DFT results

cleavage of adsorbed Ni(CH$_{2}$CHCH$_{2}$)$_{2}$ to adsorbed Ni(CH$_{2}$CHCH$_{2}$)(CH$_{2}$CHCH) plus adsorbed H on Ni-terminated δ-Ni$_{2}$Si(100) (b < a < c) precovered to 22.9 Ni per nm², 1.05 nm² cell by harmonic transition-state theory on optB88-vdW//rev-vdW-DF2 (remark: the same calculation in rev-vdW-DF2 missed its lab check on clean surfaces' barriers; the program warned about an electronic state; may be too fast, as any rise to the separated fragments isn't counted) => common logarithm of the reaction probability per molecule striking the surface from the gas at 300 °C 0.0
initially bare rutile GeO2(110), after replacing 0.9 O per nm² by 2 F each, reaction O(surface) + F2(g) → 2 F(surface) + 1/2 O2(g), 1.07 nm² cell by HSE06//r2SCAN+rVV10 (remark: not checked against measurements; sensitive to the slab's thickness) => mean energy of reaction for building up this coverage from zero -4.58 eV
AlNi$_{3}$ in Pm$\bar{3}$m, no. 221, random distribution of aluminum vacancies, 5.8 per 100 lattice sites, or 23% of the Al sites, begun with parallel moments by r2SCAN on PBEsol geometries (remark: any ferromagnetism of this host is weak, and may not be real; this functional tends to overestimate metals' moments) => g(E$_{F}$), electronic density of states per atom at the Fermi level 0.61 states/(eV atom)
hexagonal La$_{2}$O$_{3}$, Au$_{La}$ by DD-RSH-CAM (remark: spin-orbit coupling matters here, and is left out; less sure for a partly filled d or f shell; r2SCAN misplaces the host's 4f levels; the host's gap may be too wide) => (-2/0) defect level above the top of the valence band 2.82 eV, (-2/0) defect level below the bottom of the conduction band 3.41 eV, (-4/-2) defect level above the top of the valence band 4.60 eV, (-4/-2) defect level below the bottom of the conduction band 1.63 eV
reaction of NH$_{2}$O⁻(aq) with the low-k SiOCH model cluster Si(OSiH$_{3}$)$_{2}$(OH)-CH$_{3}$ that cleaves the Si–C bond, 3 further explicit waters, etchant at 1 mol/L, associative path by r2SCAN-D4/SMD//B3LYP-D4 (remark: this method missed its lab check; B3LYP-D4 and ωB97M-V disagree, so the saddle may be misplaced) => Gibbs free energy of activation ΔG‡ at 25 °C for the greatest climb from the reactants or any previously reached minimum 137.3 kJ/mol, log10(k$_{Eyring}$/s⁻¹) per bond at 25 °C with 1 mol/L etchant -11.3
Cu$_{2}$O in Pn$\bar{3}$m, no. 224, Re$_{Cu}$ by r2SCAN (remark: this charge state isn't settled) => Bader charge of the Re atom in charge state +2 0.85 e
reaction Si2H6* → 2 SiH3* on Ir(111) precovered with 2.5 Me-amd per nm², 1.61 nm² cell, Me-amd: N,N'-dimethylacetamidinate by optB88-vdW//rev-vdW-DF2 (remark: the same calculation in rev-vdW-DF2 missed its lab check on clean surfaces' barriers; the path may rise further; any barrier to entering the layer is left out; only an estimate, as no saddle converged) => E$_{TS}$ relative to the gas-phase reactant 0.05 eV
N on Si's site near the interface of pseudomorphic Si0.75Ge0.25 on Si(001), 2.4 Å into the Si from interface 1, at a site bonded to 4 Si, Fermi level at the VBM of Si0.75Ge0.25, against N2 molecules and Si by r2SCAN (remark: one site in one model; not checked against measurements) => E$_{f}$ (q = +1) 1.52 eV, E$_{f}$ (q = 0) 1.39 eV, E$_{f}$ (q = -1) 1.79 eV
Ru(0001)/w-AlN(0001)/Ru(0001) junction in short circuit, 8 cation planes thick, hcp Ru strained to fit the film, abrupt single-domain model, with 2/3 N added for each outermost cation at its top interface, polarized toward the top interface by r2SCAN+rVV10 (remark: the same calculation in HSE06 missed its lab check) => Φ$_{n}$ (P pointing away from the interface) 3.11 eV, Φ$_{n}$ (P pointing toward the interface) 3.01 eV, Φ$_{p}$ (P pointing away from the interface) 1.82 eV, hole injection barrier at the electrode to which the polarization points 1.92 eV
SiH$_{3}$Cl* → SiH$_{2}$Cl* + H* on the Si-terminated TaSi$_{2}$(10$\bar{1}$2) surface with 7.9 CH$_{3}$O/nm² preadsorbed, 1.53 nm² cell by r2SCAN+rVV10//rev-vdW-DF2 (remark: the same calculation in rev-vdW-DF2 missed its lab check on clean surfaces' barriers; the layer has a lower arrangement that the search missed; the saddle has no imaginary mode on a rigid slab; the surface itself rearranges; the search may have missed a lower arrangement of the layer; may include a further rebuilding of the surface; any barrier to entering the layer is left out; the saddle is mainly another motion than the bond's breaking) => E$_{TS}$ relative to the gas-phase reactant -0.44 eV
amorphous form of In$_{2}$O$_{3}$, O atom (bonded to 4 In; to 3 In without the defect; 2.68 Å from the defect) at interstitial H (charge -1; as a hydroxyl; nearest metals In at 2.5 Å, In at 2.6 Å, In at 2.8 Å, In at 2.8 Å and In at 3.0 Å) by r2SCAN (remark: such values missed their lab check; a learned potential made the glass; it may ionize in a larger cell; metals trap two of the electrons, and in HSE06 such forms are almost never as stable as charge +1; includes a lasting rearrangement of the glass) => ¹⁷O quadrupole coupling C_Q (eQV_zz/h) 2.19 MHz, quadrupole asymmetry parameter η 0.61
c-BN, Ni$_{B}$, charge -1, spin 1, about Cs symmetry, nucleus: Ni with 4 N at 1.81 to 1.82 Å, part of the defect and with the most spin by DD-PBE0 on HSE06 geometries (remark: not checked against measurements) => NQCC of ⁶¹Ni -61.9 MHz
amorphous gallium zinc oxide with an atomic Ga:Zn ratio of 1:2, O atom (bonded to 1 Ga and 2 Zn; 3.31 Å from the defect) at an O vacancy holding one H (charge +1; as H on metal; the missing O was bonded to 1 Ga and 2 Zn; nearest metals Ga at 1.8 Å, Zn at 1.9 Å, Zn at 2.6 Å, Zn at 3.4 Å and Ga at 3.4 Å) by HSE06 on r2SCAN geometries (remark: such values missed their lab check; a learned potential made the glass) => ¹⁷O quadrupole coupling C_Q (eQV_zz/h) 5.09 MHz
GaN, Zn$_{Ga}$-Sc$_{Ga}$ complex, charge 0, spin 1/2, about Cs symmetry, nucleus: Ga with 4 N at 1.94 to 1.95 Å, 4.43 Å from the atom with the most spin, mean of 2 alike by HSE06 (remark: the sign means little, as η is near 1) => e²qQ/h for ⁶⁹Ga -2.61 MHz, η 0.91
monoclinic ZrO2 in P21/c, N on O's site next to Ta on Zr's site, in its lowest form at each charge by r2SCAN (remark: its two charges lie on unlike sites or axes; one charge would lose its carrier to a band; not checked against measurements) => (-1/0) defect level above the top of the valence band 4.19 eV, pressure coefficient of ε(0/-1) − E$_{V}$ 21 meV/GPa, linear pressure coefficient of E$_{CBM}$ − ε(0/-1) -20 meV/GPa
alpha-Al$_{2}$O$_{3}$ in R$\bar{3}$c, no. 167, O$_{i}$-Hf$_{Al}$ complex, in its lowest form at each charge by r2SCAN (remark: the supercell may bias an open shell's anisotropy; not checked against measurements) => ∂E^f/∂ε$_{biax}$, (001) plane, tensile ε > 0, q = +2, E$_{F}$ = VBM -408 meV/%, dE_f/dε for uniaxial stress ∥ [100] (ε > 0 in tension, q = +2, E$_{F}$ = E$_{VBM}$, min. over orientations) -170 meV/%, strain coefficient of the formation energy (tension positive) for uniaxial loading along [100] with free lateral relaxation, most positive over orientations, charge +2, Fermi level at E$_{V}$ -127 meV/%